Ti5Ru3 [P4/mmm] was studied in HSE12s, where its DOS near E_F (about ±0.2 eV) equals 0.557 states/eV per atom.
Within WC, Hf4N3 [R-3m] (+1.5% biaxial strain in the (0001) plane) is found to have a DOS near E_F (about ±0.2 eV) of 0.377 states/eV per atom.
Within r²SCAN+rVV10, Ag₈Ni [No. 139] (+3% isotropic strain within the (001) plane) (remark: doubtful) is found to have a DOS near E_F (about ±0.2 eV) of 0.318 states/eV per atom.
Mg2In6N [Fm-3m] was studied in hybrid DFT (HSE06) (remark: doubtful), where its DOS near E_F (about ±0.2 eV) equals 0.262 states/eV per atom.
Within hybrid DFT (HSE06), WNb₂O₆ [No. 5] (lattice fixed to that of WTi₂O₆) is found to have a DOS near E_F (about ±0.2 eV) of 0.397 states/eV per atom.
Within DFT (LDA), TaMoRuNi₅ [No. 25] is found to have a DOS near E_F (about ±0.2 eV) of 1.170 states/eV per atom.
Within DFT (r2SCAN), Ta₅Nb [No. 164] (under uniaxial strain of +0.75% in the [0001] direction) is found to have a DOS near E_F (about ±0.2 eV) of 1.239 states/eV per atom, a strain-induced change in total energy of 0.676 meV/atom and a uniaxial stress (+ tensile, − compressive) of 1.520 GPa.
La2Pd3Au4 [Fmmm] (-2% biaxial strain in the (100) plane) was studied in DFT (r2SCAN), where its DOS near E_F (about ±0.2 eV) equals 0.390 states/eV per atom, its strain-induced change in total energy equals 12.04 meV/atom and its mean biaxial stress (tension positive) equals -4.893 GPa.
As measured, Cu (Fm-3m) has a shear modulus of 46 GPa (fcc), a Young's modulus of 117 GPa (fcc), a C11 of 168.4 GPa (fcc) and a C12 of 121.4 GPa (cubic, single crystal, 298 K). Cu [Fm-3m] was studied in DFT (PBEsol), where its DOS near E_F (about ±0.2 eV) equals 0.296 states/eV per atom, its average v_F equals 10.96 10⁵ m/s, its arithmetic mean of the Voigt and Reuss shear moduli equals 58.65 GPa, its E_Hill equals 157.3 GPa, its C11 equals 204.8 GPa and its C12 equals 145.0 GPa.
BaPtGe2 [R-3m] (on the lattice of BaNiGe2) was studied in BLYP, where its DOS near E_F (about ±0.2 eV) equals 0.433 states/eV per atom and its average v_F equals 6.065 10⁵ m/s.
Within AM05+SOC, 2H-VTe2 [P63/mmc] is found to have a DOS near E_F (about ±0.2 eV) of 0.489 states/eV per atom, a largest single-site spin moment (m_max) of 0.881 μB and a largest single-atom μ_orb (magnitude) of 0.001 μB.
Ti3Se4 [C2/m] (at 4 GPa) was studied in TM, where its DOS near E_F (about ±0.2 eV) equals 0.692 states/eV per atom and its spin polarisation in the vicinity of the Fermi level equals 6.59 %.
Within DFT (r2SCAN), Nb₂MnFeIr₂Al₂ [No. 115] is found to have a DOS near E_F (about ±0.2 eV) of 0.737 states/eV per atom, a spin polarisation in the vicinity of the Fermi level of 12.97 % and a largest single-site spin moment (m_max) of 3.632 μB.
Within DFT (PBEsol), TiNi2Si6 [Immm] (-1% biaxial strain in the (010) plane) is found to have a DOS near E_F (about ±0.2 eV) of 0.412 states/eV per atom, a strain-induced change in total energy of 1.783 meV/atom and a mean biaxial stress (tension positive) of -2.126 GPa.
Within optB86b-vdW, MgLa₂CoO₆ [No. 148] (+1.6% [0001] uniaxial strain, lateral dimensions fixed) is found to have a DOS near E_F (about ±0.2 eV) of 0.571 states/eV per atom, a spin polarisation in the vicinity of the Fermi level of -99.80 % and a largest single-site spin moment (m_max) of 0.738 μB.
Pt₇Cu [No. 225] was studied in DFT (LDA), where its DOS near E_F (about ±0.2 eV) equals 1.217 states/eV per atom.